DFT results

Task: estimate the r²SCAN+rVV10 result for the reaction Hf(NMe2)4 → Hf(NMe2)3* + NMe2* (dissociative adsorption) on TiN(100) surface, no adsorbates or surface termination groups (in-plane supercell area 1.16 nm²) (remark: crowded by its periodic images; its electronic state is in doubt).
Answer: QTAIM (Bader) charge of the reacting Ti atom at the transition state 1.87 e and QTAIM (Bader) charge of the reacting Hf atom at the transition state 2.22 e